Simulation summary

formula & system & method & remark & result \\
\hline
hydroxylated monoclinic ZrO2(-111), with 4.5 bridging OH per nm² & surface Zr atom (bonded to 6 O, and to P of the adsorbate; 1.6 Å below the adsorbate-free surface's top heavy atom) beside intact adsorbed PH3, coverage 0.75 per nm² & HSE06 ΔSCF on r2SCAN+rVV10 geometries & its lab check passed, but had no case like this; its calibration, in a metal, may not carry over; less sure for a transition metal in a compound & Zr 3d5/2 BE (vs. E$_{vac}$ of the adsorbate-free surface, one-point calibration to experiment) 185.83 eV \\
amorphous HfSiO4 & reaction Hf-O + CH3OH → Hf-OCH3 + H-O of one molecule with one Hf-O bond, at the bond with the lowest transition state found & PBE0-D3(BJ) on r2SCAN+rVV10 geometries & barely checked against measurements; a learned potential made the glass; probably about 0.2 eV too low, to judge by coupled cluster on molecules; the search is unsure in glasses with a metal; includes the molecule's move from another atom, where it may react more easily & activation energy E$_{a}$ from the lowest-energy pre-reaction state at the bond 0.41 eV \\
α-cristobalite SiO$_{2}$(101) slab terminated by 4.9 single Si–OH groups per nm² of surface & etch step (*CH2)SiF(CH3)2 + HCl(g) → *CH3 + SiClF(CH3)2(g) (HCl breaking the last Si-C back bond), supercell cross-section 1.63 nm² & rev-vdW-DF2//r2SCAN+rVV10 & not checked against measurements & energy of adsorption before reaction (negative = favourable) -0.38 eV; E(separated products) − E(separated reactants) -0.65 eV; E(adsorbed products) − E(separated reactants) -1.03 eV; E$_{des}$ of the gaseous product 0.38 eV \\
amorphous Ga-Zn-O with Ga:Zn = 1:5 & O atom (of a hydroxyl; neighbours Zn at 2.01 Å (which has 4 O), Zn at 2.06 Å (4 O), Zn at 2.10 Å (4 O); H at 0.968 Å; 0.97 Å from the defect) at interstitial H (charge +1; as a hydroxyl; nearest metals Zn at 2.6 Å, Zn at 2.6 Å, Zn at 2.7 Å, Zn at 3.1 Å and Ga at 3.4 Å) & HSE06 on r2SCAN geometries & such values missed their lab check; a learned potential made the glass; includes a lasting rearrangement of the glass & ¹⁷O quadrupolar coupling constant C_Q -6.46 MHz; EFG tensor asymmetry 0.22 \\
splitting of the Ge-Ge bond by aqueous F⁻ in the Ge(GeH$_{3}$)(OH)F-GeH$_{3}$ cluster representing germanium & associative pathway, 3 additional explicit waters, etchant concentration 1 mol/L & PBE0-D3(BJ)/SMD//B3LYP-D4 & this method missed its lab check; ωB97M-V's barriers for Ge and SiGe are far above those from measured etch rates & free energy of activation ΔG$_{act}$ (25 °C, max. rise from reactants or any prior minimum) 133.2 kJ mol⁻¹; log10 of the reaction rate per bond in 1/s from the Eyring equation at 25 °C with 1 M etchant -10.5 \\
low-density non-crystalline InGaZnO$_{4}$ (mass density 5.24 g/cm³) & In atom (with a share of the trapped electrons; neighbours O at 2.10, 2.20, 2.25 and 2.63 Å; nearest metal In at 2.83 Å; 4.36 Å from the defect) at interstitial H (charge -1; as a hydroxyl; nearest metals Zn at 2.5 Å, Zn at 2.6 Å, In at 2.8 Å, Ga at 2.9 Å and Zn at 3.1 Å) & LAK ΔSCF on r2SCAN geometries & not checked against measurements; a learned potential made the glass; the structure isn't a minimum in HSE06; metals trap two of the electrons, and in HSE06 such forms are almost never as stable as charge +1; without the cell's charged background, about 0.2 eV higher per unit of positive charge & In 3d core-level binding energy shift relative to the In average in the defect-free film -0.02 eV \\
beta-trisilicon tetranitride & Ge-for-Si substitution (Ge$_{Si}$), optimal growth conditions for doping, Ge at 0 eV and Si at -1.6 eV on a chemical-potential scale where the pure elements are 0 & r2SCAN with HSE06 band edges & an unsure finite-size correction; not checked against measurements & E$_{form}$ at the VBM (q = -3) 16.88 eV; E$_{form}$ at the VBM (q = -4) 22.53 eV \\
gaseous Ni(MeCp)H & name: hydrido(methylcyclopentadienyl)nickel & G0W0@ωB97X-D3(BJ)//ωB97X-D3(BJ) & not checked against measurements & IE of occupied level 1, numbered from the top with degenerate levels merged 8.2 eV; IE of occupied level 2, numbered from the top with degenerate levels merged 8.6 eV; IE of occupied level 3, numbered from the top with degenerate levels merged 9.0 eV; IE of occupied level 4, numbered from the top with degenerate levels merged 9.3 eV; IE of occupied level 5, numbered from the top with degenerate levels merged 9.7 eV; IE of occupied level 6, numbered from the top with degenerate levels merged 9.8 eV \\